Simulation summary

PBE+D3 run on InBNP in P3m1, biaxial ε∥ = -2.4%, (0001) plane finished: energy relative to the unstrained cell = 15.51 meV/atom, mean in-plane stress, positive in tension = -7.774 GPa
PBE run on delta-VN finished: density of states within about 0.2 eV of the Fermi level = 0.874 states/eV per atom, mean Fermi velocity = 4.254 10⁵ m/s
PBEsol run on GaScO₃ in Cm, shear strain of +3.6% between the [001] and [010] directions finished: electron effective mass = 0.41 electron masses
PBE run on Pb₂HfTiO₆ in P4mm finished: hole mass (harmonic mean over directions) = 0.565 m_e
r2SCAN run on Ti3Ta2Al11 in P4mm, +3.6% uniaxial strain along [100] finished: calculated band gap = 0.0 eV
PET-OMat-S+D3(BJ) (machine-learned potential) run on Cd₂Ta₂O₇ in Fd3̄m, shear strain of +6.75% between the [001] and [110] directions finished: energy relative to the unstrained cell = 17.22 meV/atom, shear stress = 6.278 GPa
r²SCAN+D3(BJ) run on Li4TaBiNb2O12 in R3, -3% uniaxial strain along [0001] finished: volume = 10 Å³ per atom
PBE0@PBE run on cubic perovskite CsCaF₃, shear strain of +2.25% between the [110] and [001] directions finished: calculated band gap = 10.1 eV
PBEsol run on K₃Cu₃As₂ in R3̄m, biaxial ε∥ = -1.5%, (0001) plane finished: calculated smallest direct gap = 1.121 eV
PBEsol run on Li₄MgCdO₄ in C2/m finished: mean distance from the Cd site to its 4 nearest neighbours = 2.200 Å
PBE run on Pb₃CdSn₂Te₆ in Amm2, biaxial ε∥ = -1%, (100) plane (remark: doubtful) finished: density of states within about 0.4 eV of the Fermi level = 0.111 states/eV per atom
PBE run on VTiGeSi₃ in C2 finished: volume = 14 Å³ per atom
PBEsol run on ScBi₂FeO₆ in R3 (remark: doubtful: it includes the strain energy of another functional's geometry) finished: formation energy = -1.8 eV per atom
PBE+U run on Li₄Cu₃FeF₁₂ in P1̄ finished: calculated gap between filled and empty bands at the mesh's k-points, which can be wider than the band gap (0 if under 0.1 eV) = 0.00 eV
r2SCAN run on Sc₄Al₃N₇ in R3̄m finished: volume = 10 Å³ per atom
PBEsol run on MgHf2O5 in Cmcm, +1% biaxial strain in the (010) plane finished: volume = 13 Å³ per atom